Computed values

[r2SCAN] Y₂CoB₁₀ in Pbam, #55, (201)-oriented surface, 2 B termination above B: vacuum work function = 4.29 eV
[r2SCAN+rVV10] Ta₂NbTe₆ in C2/m, #12: layer height h from lowest to highest nucleus = 3.96 Å, interlayer distance in the bulk crystal = 6.99 Å, shortest distance between atoms in adjacent layers = 3.79 Å
[r2SCAN+rVV10 with HSE06 band edges] AsSe₂ in C2, #5, Sb_Se center, Wyckoff 4c, x = 0.03, y = 0.28, z = 0.93: zero-phonon line (ZPL) for electron capture at q = 0 = 1.08 eV, Franck-Condon shift dFC for capture of an electron by a center of charge 0 = 0.38 eV, average phonon energy for electron capture in charge state 0 = 15 meV, lower bound on the Huang–Rhys factor S for electron capture in charge state 0 = 25.6, classical barrier height Eb for radiationless electron capture at defect charge 0 = 0.33 eV, luminescence band maximum for radiative capture of an electron by the defect with charge 0 = 0.70 eV
[r2SCAN with HSE06 band edges] parawollastonite (monocalcium silicate), Li_Ca center, site multiplicity 4, Wyckoff letter e, coordinates 0.03 0.12 0.25 (remark: further charges may be stable): FWHM at 300 K of the luminescence from electron capture by a centre of charge 0 = 0.79 eV
[HSE06] Ba₂InGaO₅ in Imma, #74, In_Ba center (remark: further charges may be stable): E(1+/1-) - E_VBM = 2.11 eV, E_CBM - E(1+/1-) = 0.79 eV
[r2SCAN] Y3HfRh4 in P4/mmm, (100) surface, ending in 4 Rh over Y3Hf: vacuum work function = 4.00 eV
[r2SCAN with HSE06 band edges] HfSnO₄ in Cmmm, #65, v_O center, Wyckoff site 4i, x = 0, y = 0.31, z = 0: E(2+/1+) - E_VBM = 2.48 eV, E_CBM - E(2+/1+) = 1.64 eV, E(1+/0) - E_VBM = 2.50 eV, donor ionization energy (1+/0) = 1.62 eV, acceptor ionization energy (0/1-) = 4.05 eV, E_CBM - E(0/1-) = 0.06 eV
[HSE06] LaAuO₃ in Pbcm, #57, (010)-oriented surface, LaO₂ termination above Au, from the bulk band edges: valence band maximum below the vacuum level = 6.13 eV
[HSE06] La₃AgO₆ in P2/m, #10, Cl_O center, Wyckoff position 4o (0.14, 0.25, 0.83): E(1+/0) - E_VBM = 1.72 eV, donor ionization energy (1+/0) = 0.75 eV, acceptor ionization energy (0/1-) = 1.98 eV, E_CBM - E(0/1-) = 0.49 eV
[r2SCAN] PuRu₃B₂ in P6/mmm, #191, (10-10)-oriented surface, B termination above 2 Ru and, on the other side, PuRu termination above B: surface energy γ̄ (mean of top and bottom surfaces) = 2.21 J m⁻², mean tensile surface stress τ (in-plane average) = 0.2 N/m
[r2SCAN] diboron trioxide-II, (100)-oriented surface, O termination above B, from the bulk band edges: electron affinity χ = -0.01 eV
[r2SCAN with HSE06 band edges] zircon-type YAsO4 in I41/amd, Mg on Y's site (remark: further charges may be stable): zero-phonon line (ZPL) for electron capture at q = 0 = 4.61 eV, Franck-Condon shift dFC for capture of an electron by a center of charge 0 = 1.25 eV, average phonon energy for electron capture in charge state 0 = 58 meV, lower bound on the Huang–Rhys factor S for electron capture in charge state 0 = 21.5, classical barrier height Eb for radiationless electron capture at defect charge 0 = 2.25 eV, luminescence band maximum for radiative capture of an electron by the defect with charge 0 = 3.36 eV
[r2SCAN+rVV10] Rb₄P₂₁I in Cmcm, #63, (010)-oriented surface, a half-occupied layer of Rb termination above P: Rb surface-atom displacement along the outward normal, referenced to the slab center = -0.35 Å
[r2SCAN] RhSn in P2₁3, #198, (110)-oriented surface, Sn termination above RhSn: surface energy σ = 1.13 J m⁻²
[r2SCAN+rVV10] Cs₂WS₄ (cesium tetrathiotungstate) in Pnma, #62, (100)-oriented surface, CsS termination above CsS₂: S surface-atom displacement along the outward normal, referenced to the slab center = -0.02 Å, Cs surface-atom displacement along the outward normal, referenced to the slab center = -0.11 Å
[r2SCAN] ScFeSi in Pnma, #62, (001)-oriented surface, a half-occupied layer of Si termination above a half-occupied layer of Fe, a half-occupied layer of Fe, a half-occupied layer of Si and Sc: directionally averaged tensile surface stress = 0.4 N/m
[r2SCAN with HSE06 band edges] ordered Mg₀.₈Cd₀.₂S in I-4m2, #119, N_S center, 4f (0, 0.5, 0.65), growth limit minimizing the defect's ΔHf (remark: further charges may be stable): energy of formation for net charge +3 with the electron chemical potential at the VBM = 2.14 eV, energy of formation for net charge +2 with the electron chemical potential at the VBM = 2.26 eV, energy of formation for net charge +1 with the electron chemical potential at the VBM = 2.79 eV, energy of formation for net charge 0 with the electron chemical potential at the VBM = 3.28 eV, energy of formation for net charge -1 with the electron chemical potential at the VBM = 4.36 eV
[r2SCAN] beta-ruthenium tetraphosphide in P-1, #2, self-trapped electron (remark: no self-trapped carrier was found): EST = 0.00 eV
[r2SCAN with HSE06 band edges] Sr₃(BO₃)P in P6₃/mmc, #194, v_O center, defect formation energy minimized over growth conditions: energy of formation for net charge +2 with the electron chemical potential at the VBM = -0.30 eV, energy of formation for net charge +1 with the electron chemical potential at the VBM = 0.20 eV, energy of formation for net charge 0 with the electron chemical potential at the VBM = 1.29 eV, energy of formation for net charge -1 with the electron chemical potential at the VBM = 4.34 eV, energy of formation for net charge -2 with the electron chemical potential at the VBM = 7.73 eV
[r2SCAN] WFeB in Pnma, (100) surface, ending in B over Fe: sphere-integrated magnetic moment of the topmost iron atoms = 2.68 μB
[r2SCAN] LiGdCl₄ in I4₁/a, #88, (101)-oriented surface, Cl termination above Li: Cl surface-atom displacement along the outward normal, referenced to the slab center = -0.41 Å
[r2SCAN] Ca₃Pd₇Si₄ in C2/m, #12, (112)-oriented surface, PdSi₂ termination above Pd: Pd surface-atom displacement along the outward normal, referenced to the slab center = -0.35 Å
[r2SCAN with HSE06 band edges] erbium pyrogermanate (Er2Ge2O7), Ge-on-Er antisite, in the growth that favours it most (remark: further charges may be stable): energy of formation for net charge +1 with the electron chemical potential at the VBM = -1.39 eV, energy of formation for net charge 0 with the electron chemical potential at the VBM = 2.12 eV, energy of formation for net charge -1 with the electron chemical potential at the VBM = 5.48 eV
[r2SCAN+rVV10 with HSE06 band edges] cinnabar-type mercury(II) selenide, La_Hg center, defect formation energy minimized over growth conditions (remark: further charges may be stable): defect formation energy E^f for a mid-gap Fermi level = 0.91 eV